First-principles data

BrCl3F4K2Ti2 (I4mm) | SevenNet-0 (machine-learned potential) | bulk modulus: 42 GPa
PdAlSn intermetallic (F-43m) | HSE03 | bulk modulus: 105 GPa